Simulation summary

optB88-vdW//rev-vdW-DF2 gives dissociation of adsorbed SiHCl3 into SiCl3* and H* on Si-terminated CoSi2(111) bearing 0.7 ⁱPr-DAD per nm² (1.49 nm² cell, iPr-dad: 1,4-diisopropyl-1,4-diazabutadiene) (remark: the same calculation in rev-vdW-DF2 missed its lab check on clean surfaces' barriers; DFT didn't follow the whole path; the clean surface's cell may differ in width) an E_TS(covered) − E_TS(clean), both relative to the gas phase of -0.26 eV. RPBE//rev-vdW-DF2 gives the surface step MoOCl4* + Al* → MoOCl3* + AlCl* on an Mo(110) slab carrying 14.3 preadsorbed Al atoms per nm² (supercell area of 1.12 nm²) (remark: only an estimate, as no saddle converged; the clean surface's value is doubtful) an E_TS(covered) − E_TS(clean), both relative to the gas phase of 2.41 eV. rev-vdW-DF2 gives the dissociation of adsorbed HCOOH into COOH* and H* on Ru(10-15) carrying 0.6 p-cymene per nm² (1.69 nm² cell, cymene: p-cymene) (remark: this method missed its lab check on clean surfaces' barriers; the search may have missed a lower arrangement of the layer; the clean surface was searched harder than the layer; the clean surface's value is doubtful; the clean surface's cell may differ in width) an E_TS(covered) − E_TS(clean), both relative to the gas phase of 0.14 eV. RPBE//rev-vdW-DF2 gives the reaction SiH3CH3* → SiH2CH3* + H* on Si-terminated C54-TiSi2(111) precovered with 10.3 CH3 per nm² (1.36 nm² cell) (remark: the layer has a lower arrangement that the search missed; the barrier may be too high, as the path starts above the reactants' lowest state; the surface itself rearranges; counts from the reactant's rearranged layer; may include a further rebuilding of the surface; it binds differently on the clean surface; the clean surface's value is doubtful) an E_TS(covered) − E_TS(clean), both relative to the gas phase of 3.10 eV. RPBE//rev-vdW-DF2 predicts that the reaction H2* → 2 H* on Si-terminated NiSi2(111) precovered with 13.0 Si per nm² (supercell area of 1.15 nm²) (remark: the surface itself rearranges; it binds differently on the clean surface) has an E_TS(covered) − E_TS(clean), both relative to the gas phase of -0.15 eV. rev-vdW-DF2 predicts that the reaction Rh(CH2CHCHCH2)(Cp)* → Rh(CH2CHCHCH)(Cp)* + H* on Rh(111) precovered with 10.2 O per nm² (supercell area of 1.57 nm²) (remark: this method missed its lab check on clean surfaces' barriers; it binds differently on the clean surface) has an E_TS(covered) − E_TS(clean), both relative to the gas phase of 2.08 eV. RPBE//rev-vdW-DF2 predicts that the step Ir(acac)3* → Ir(acac)2* + acac* on the (211) face of iridium precovered by 5.5 CH3 adsorbates per nm² (1.82 nm² cell, acac: acetylacetonate) (remark: the clean surface's value is doubtful) has an E_TS(covered) − E_TS(clean), both relative to the gas phase of 4.87 eV. rev-vdW-DF2 predicts that the SiH2I2* → SiHI2* + H* step on RhSi(011) with Si termination, MnP prototype, axes b < a < c, and 10.1 F per nm² preadsorbed (supercell area of 1.58 nm²) (remark: this method missed its lab check on clean surfaces' barriers; the layer has a lower arrangement that the search missed; the barrier may be too high, as the path starts above the reactants' lowest state; the surface itself rearranges; counts from the reactant's rearranged layer; the top may be too high, as its layer is in a higher form than the reactant's; may include a further rebuilding of the surface; the clean surface's value is doubtful) has an E_TS(covered) − E_TS(clean), both relative to the gas phase of 1.60 eV. rev-vdW-DF2 gives the reaction SiH3N(CH3)2* → SiH2N(CH3)2* + H* on Si-terminated IrSi(011) (axes b < a < c) precovered with 19.1 Ir per nm² (1.57 nm² cell) (remark: this method missed its lab check on clean surfaces' barriers; the saddle is mainly another motion than the bond's breaking; the clean surface's value is doubtful) an E_TS(covered) − E_TS(clean), both relative to the gas phase of -0.11 eV. rev-vdW-DF2 gives the Al(CH3)3* → Al(CH3)2* + CH3* step on a mixed Al/Sc-terminated Al3Sc(111) slab carrying 3.0 co-adsorbed Cp per nm² (supercell area of 2.03 nm²) (remark: this method missed its lab check on clean surfaces' barriers; the surface itself rearranges; may include a further rebuilding of the surface; it binds differently on the clean surface; the clean surface's cell may differ in width) an E_TS(covered) − E_TS(clean), both relative to the gas phase of 0.99 eV. r2SCAN+rVV10//rev-vdW-DF2 gives the reaction SiH2Cl2* → SiH2Cl* + Cl* on Si-terminated PtSi(011) (axes b < a < c) precovered with 6.3 Cl per nm² (supercell area of 1.58 nm²) (remark: the same calculation in rev-vdW-DF2 missed its lab check on clean surfaces' barriers; the barrier may be too high, as the path starts above the reactants' lowest state; the surface itself rearranges; the layer rearranges into a higher form than its reference, and a lower one may exist; it binds differently on the clean surface) an E_TS(covered) − E_TS(clean), both relative to the gas phase of 2.06 eV. r2SCAN+rVV10//rev-vdW-DF2 gives the reaction AlH3(N(CH3)3)* → AlH3* + N(CH3)3* on Al-terminated γ-TiAl(110) precovered with 7.3 Br per nm² (1.37 nm² cell) (remark: the same calculation in rev-vdW-DF2 missed its lab check on clean surfaces' barriers; the layer has a lower arrangement that the search missed; the barrier may be too high, as the path starts above the reactants' lowest state; the saddle has no imaginary mode on a rigid slab; the surface itself rearranges; counts from the reactant's rearranged layer; the top may be too high, as its layer is in a higher form than the reactant's; may include a further rebuilding of the surface; the slab's lower magnetic state isn't used) an E_TS(covered) − E_TS(clean), both relative to the gas phase of 0.02 eV. r2SCAN+rVV10//rev-vdW-DF2 predicts that the surface reaction TaBr5* + Si* ⟶ TaBr4* + SiBr* over Si-terminated TaSi2(10-12) with 11.8 nm⁻² of preadsorbed Si (supercell area of 1.53 nm²) (remark: the same calculation in rev-vdW-DF2 missed its lab check on clean surfaces' barriers; the clean surface was searched harder than the layer) has an E_TS(covered) − E_TS(clean), both relative to the gas phase of 0.24 eV. RPBE//rev-vdW-DF2 gives the reaction MoCl4* → MoCl3* + Cl* on Si-terminated Mo3Si(110) precovered with 7.4 CH3 per nm² (1.35 nm² cell) (remark: the layer has a lower arrangement that the search missed; the layer rearranges into a higher form than its reference, and a lower one may exist; it binds differently on the clean surface) an E_TS(covered) − E_TS(clean), both relative to the gas phase of 5.30 eV. r2SCAN+rVV10//rev-vdW-DF2 gives the surface reaction Al(CH3)2Cl(ads) → Al(CH3)2(ads) + Cl(ads) on Al/Ni-terminated NiAl(110) initially covered with CH3 at 7.5 per nm² (supercell area of 0.94 nm²) (remark: the same calculation in rev-vdW-DF2 missed its lab check on clean surfaces' barriers; the layer has a lower arrangement that the search missed; the barrier may be far too high, as the path may not begin at the reactant's lowest pose; the layer rearranges into a higher form than its reference, and a lower one may exist; it binds differently on the clean surface) an E_TS(covered) − E_TS(clean), both relative to the gas phase of 1.35 eV. RPBE//rev-vdW-DF2 predicts that the reaction SiH3CH3* → CH3* + SiH3* on Ni-terminated δ-Ni2Si(100) (axes b < a < c) precovered with 2.9 PF3 per nm² (supercell area of 1.05 nm²) (remark: the barrier may be too high, as the path starts above the reactants' lowest state; the layer rearranges into a higher form than its reference, and a lower one may exist; the clean surface's value is doubtful) has an E_TS(covered) − E_TS(clean), both relative to the gas phase of 0.70 eV. rev-vdW-DF2 gives SiH4* → SiH3* + H* on Co/Si-terminated CoSi(100) with 1.9 Cp/nm² preadsorbed (supercell area of 1.56 nm²) (remark: this method missed its lab check on clean surfaces' barriers; the clean surface's value is doubtful; the clean surface's cell may differ in width) an E_TS(covered) − E_TS(clean), both relative to the gas phase of -0.02 eV. r2SCAN+rVV10//rev-vdW-DF2 predicts that the reaction TiCpCl3* → TiCl3* + (Cp)* on Al-terminated Al3Ti(110) precovered with 17.1 Al per nm² (supercell area of 1.4 nm²) (remark: the same calculation in rev-vdW-DF2 missed its lab check on clean surfaces' barriers; the barrier may be too high, as the path starts above the reactants' lowest state; DFT didn't follow the whole path; the clean surface's value is doubtful; it binds differently on the clean surface) has an E_TS(covered) − E_TS(clean), both relative to the gas phase of 1.06 eV. r2SCAN+rVV10//rev-vdW-DF2 predicts that the elementary step Co(CO)3(NO)* → Co(CO)2(NO)* + CO* on CoAl(110) (Al/Co termination) precovered with 3.3 C2H5 per nm² (supercell area of 0.91 nm²) (remark: the same calculation in rev-vdW-DF2 missed its lab check on clean surfaces' barriers; the saddle has no imaginary mode on a rigid slab; the slab's lower magnetic state isn't used; the clean surface's value is doubtful; further bonds break past the saddle) has an E_TS(covered) − E_TS(clean), both relative to the gas phase of -0.32 eV. optB88-vdW//rev-vdW-DF2 predicts that the surface reaction SiH3Cl(ads) → SiH3(ads) + Cl(ads) on Ni/Si-terminated NiSi(111) initially covered with CH2CHCH2 at 1.7 per nm² (supercell area of 1.16 nm²) (remark: the same calculation in rev-vdW-DF2 missed its lab check on clean surfaces' barriers; the clean surface was searched harder than the layer; it binds differently on the clean surface) has an E_TS(covered) − E_TS(clean), both relative to the gas phase of -0.37 eV. RPBE//rev-vdW-DF2 predicts that the reaction CHCCHCC* → CHCC* + CHC* on Al/Ir-terminated IrAl(110) precovered with 15.6 Al per nm² (1.02 nm² cell) (remark: the barrier may be too high, as the path starts above the reactants' lowest state; the surface itself rearranges) has an E_TS(covered) − E_TS(clean), both relative to the gas phase of -0.33 eV. rev-vdW-DF2 gives the reaction Ru(acac)2(CO)2* → Ru(CH3C(O)CC(CH3)O)(acac)(CO)2* + H* on Al-terminated RuAl(100) precovered with 4.3 C2H5 per nm² (1.61 nm² cell, acac: acetylacetonate) (remark: this method missed its lab check on clean surfaces' barriers; it binds differently on the clean surface) an E_TS(covered) − E_TS(clean), both relative to the gas phase of 2.06 eV. rev-vdW-DF2 gives Si3H8* → SiH3SiH2SiH2* + H* on Br-precovered, Si-terminated tetragonal WSi2(112) (6.4 Br/nm²) (supercell area of 1.24 nm²) (remark: this method missed its lab check on clean surfaces' barriers; the layer has a lower arrangement that the search missed; the surface itself rearranges; the layer rearranges into a higher form than its reference, and a lower one may exist; the saddle is mainly another motion than the bond's breaking; it binds differently on the clean surface) an E_TS(covered) − E_TS(clean), both relative to the gas phase of 0.96 eV. RPBE//rev-vdW-DF2 predicts that the reaction SiH3N(CH3)2* → SiH2N(CH3)2* + H* on Si-terminated NbSi2(10-12) precovered with 16.3 F per nm² (1.53 nm² cell) (remark: the layer has a lower arrangement that the search missed; the surface itself rearranges; the layer rearranges into a higher form than its reference, and a lower one may exist; may include a further rebuilding of the surface; it binds differently on the clean surface) has an E_TS(covered) − E_TS(clean), both relative to the gas phase of 1.86 eV.